Calculated properties

manganese palladium oxide MnPd<sub>3</sub>O<sub>8</sub> (R-3m, #166) by r2SCAN meta-GGA → largest atomic moment 2.52 μB, magnetisation 0.00 T, lead of parallel spins over the best other order -17 meV per magnetic atom
chromium vanadium oxide Cr<sub>2</sub>VO<sub>6</sub> (P2<sub>1</sub>, #4) by HSE06 hybrid DFT → band gap by HSE06 0.73 eV
cerium iridium silicide CeIrSi (Pnma, #62) by r2SCAN meta-GGA → magnetic moment 0.26 μB per atom
lithium magnesium iron fluoride LiMgFeF<sub>6</sub> (R3, #146) by r2SCAN+U → volume 11.2 Å³ per atom
chromium titanium oxide Cr<sub>2</sub>TiO<sub>5</sub> (C2/c, #15) by r2SCAN+U → formation energy -2.67 eV per atom
brownmillerite Co<sub>2</sub>O<sub>5</sub>Sr<sub>2</sub> (Ima2, #46) by r2SCAN meta-GGA (remark: the magnetic order is undecided) → magnetic moment 0.10 μB per atom
WC-type niobium nitride (P-6m2, #187) by derived from the RPA on formation and cohesion (on PBEsol's orbitals) → formation energy per N atom by the RPA -2.42 eV
thallium radium protactinium oxide TlRa<sub>2</sub>PaO<sub>6</sub> (C2/m, #12) by HSE06 hybrid DFT → computed least direct gap 4.14 eV
CsFe2AuO5 (Cmme) by r2SCAN+U → volume 16.2 Å³ per atom
barium zinc arsenide Ba<sub>2</sub>ZnAs<sub>2</sub> (Ibam, #72), gap: G0W0, wavelength: 589, thickness: 500 by r2SCAN with independent particles and G0W0's gap, at long wavelengths → long-wave refractive index by independent particles 2.95, long-wave birefringence by independent particles 0.198
BaGeO<sub>6</sub>Te (P312, #149) by DFT (PBE) → formation energy -1.77 eV per atom
BeHPSr (P4/nmm, #129) by r2SCAN meta-GGA → density 3.34 g/cm³, energy above competing phases 65 meV/atom, cohesive energy 3.63 eV/atom
KLiS·3H<sub>2</sub>O (R3, #146) by r2SCAN+rVV10 → magnetic moment 0.00 μB per atom
thallium gold chloride TlAuCl<sub>2</sub> (C2/m, #12) by r2SCAN+rVV10 → volume 26.7 Å³ per atom
rubidium tantalum nickel arsenide RbTaNiAs<sub>2</sub> (I-4m2, #119) by r2SCAN meta-GGA → density 6.74 g/cm³, energy above competing phases -37 meV/atom, cohesive energy 4.39 eV/atom
As<sub>2</sub>CsO<sub>6</sub>Sb (P-3m1, #164) by r2SCAN+rVV10 → formation energy -1.53 eV per atom